BeSnPAs (space group Cc), B substituting for Be, 1 in 8 / r2SCAN / calculated widest gap near the Fermi level 0.647 eV / calculated gap between filled and empty levels 0.000 eV
C2RhU2 (space group I4/mmm, #139), (001) surface plane, 12.3 Å thick film / r2SCAN / net moment 0.58 μB/atom
HfSe3 (space group P21/m), Au substituting for Hf, 1 in 8 / optB88-vdW / density of states within about 0.4 eV of the Fermi level 0.251 states/eV per atom
AgBa2HfLiS5 (space group P-1, #2) / optB88-vdW (remark: doubtful: it includes the strain energy of another functional's geometry) / energy of mixing from Ba2Li2HfS5 and Ba2Ag2HfS5 in the C2/m structure 9.235 meV/atom
Co2SnZr2 (space group P4/mbm, #127) / PBEsol / density of states within about 0.2 eV of the Fermi level 0.807 states/eV per atom
Hf4TiZr3 (space group Pmn21, #31), Y-for-Zr substitution (Y_Zr) (site 1 of 2), 1/12 substitution / HSE06 / substitution energy 0.47 eV
BiCuS2 (space group Fdd2, #43), (100) surface plane, 3.8 Å thick film / r2SCAN / surface energy 0.14 J/m2
Fe2SnU2 (space group P4/mbm, #127), (100) surface plane, 10.8 Å thick film / HISS / calculated band gap 0.00 eV
Ag2AlMnS4 (space group C2, #5) / r2SCAN / density of states within about 0.4 eV of the Fermi level 0.332 states/eV per atom / spin polarisation near the Fermi level 89.72 % / largest spin moment on one atom 4.085 μB
InLaOSe2 (space group Aem2, #39), neutral La vacancy (V_La), 30-atom cell, chemical potentials of the pure elements / r2SCAN / defect formation energy 12.09 eV
HfRhSn (space group P-62c, #190), neutral Sn on the Rh site (Sn_Rh) (9-fold site), 36-atom host supercell / AM05 / density of states within about 0.4 eV of the Fermi level 0.493 states/eV per atom
Cr2O8RbSc (space group C2/m, #12), F-for-O substitution (F_O) (site 1 of 3), 1/24 substitution / PBE0 (remark: doubtful) / calculated widest gap near the Fermi level 3.383 eV
As5In8P3 (space group Cm, #8), Hg-for-In substitution (Hg_In) (site 6 of 6), 1/16 substitution / r2SCAN+rVV10 / calculated widest gap near the Fermi level 0.204 eV / calculated gap between filled and empty levels 0.000 eV
AgGa2Sc8 (space group C2/m, #12), (110) surface plane, 8.9 Å thick film / HSE12 / calculated band gap 0.00 eV
C6Ge4Si3Sn3 (space group Cm, #8) / r2SCAN / volume 15.3 Å³/atom
Y3Rh (space group Pnma), (100) surface, 3.5 Å film / r2SCAN / calculated band gap 0.00 eV; vs observed: bulk Y3Rh (Pnma): band gap 0 eV (a metal, no gap)
Hf3InRh4 (space group C2/m, #12) / HISS / calculated band gap 0.00 eV
vacancy-ordered double perovskite Cl6Rb2Zr / HSE06 / energy of formation -2.13 eV/atom
BaCuGeSr (space group R3m, #160), (11-20) surface plane, 4.3 Å thick film / PBEsol / surface energy 0.62 J/m2
Hg2MgSeTe3Zn (space group Pmm2, #25) / PBEsol+D3(BJ) (remark: doubtful: the gap is so narrow that the bands may be inverted) / mean electron mass 0.03 m_e
2H-NbS2, Zn-for-Nb substitution (Zn_Nb), 1/8 substitution / optPBE-vdW (remark: doubtful: the cells may differ in a second way, such as a distortion that only some of them made, so their differences needn't come from the stated change) / density of states within about 0.4 eV of the Fermi level 0.631 states/eV per atom
Fe2CoGa (space group P4/mmm), neutral Fe vacancy, 32-atom cell / HISS / net spin moment of the cell 58.01 μB / largest spin moment on one atom 3.259 μB
MnPt6Ti5 (space group Immm, #71), (001) surface plane, 11.8 Å thick film / BEEF-vdW (remark: doubtful) / work function 4.48 eV
BaSiSe3 (space group C2/m) / PET-OMAD-S (machine-learned potential) / bulk modulus 28 GPa
Co7Fe (space group P-6m2, #187), (11-20) surface plane, 3.7 Å thick film / LDA (remark: doubtful: the cells may differ in a second way, such as a distortion that only some of them made, so their differences needn't come from the stated change) / density of states within about 0.2 eV of the Fermi level 1.540 states/eV per atom
NSnY2 (space group R-3m, #166) / LDA / calculated band gap 0.00 eV
SScZr (space group P4/nmm, #129), In-for-Sc substitution (In_Sc), 1/8 substitution / r2SCAN (remark: doubtful) / lattice constant c 9.241 Å
AuInSn (space group Cm, #8), Cd-for-In substitution (Cd_In) (site 2 of 4), 1/12 substitution / r2SCAN / density of states within about 0.4 eV of the Fermi level 0.352 states/eV per atom
Ga5RuSc (space group P4/mmm, #123), Ta-for-Sc substitution (Ta_Sc), 1/4 substitution / HSE06 / substitution energy 1.79 eV
Ba3ScNb2O9 (space group P-3m1), neutral Sc-on-Nb antisite, 45-atom cell / MS-PBEl (remark: doubtful: the average over energy may be far from the value at the Fermi level itself, and can even change the other way) / density of states within about 0.4 eV of the Fermi level 0.152 states/eV per atom
Na5HCl4 (space group I4/mmm) / HISS / calculated band gap 5.23 eV
BaO8SrW2 (space group I-4m2, #119) / vdW-DF3-opt1 / mean electron mass 1.01 m_e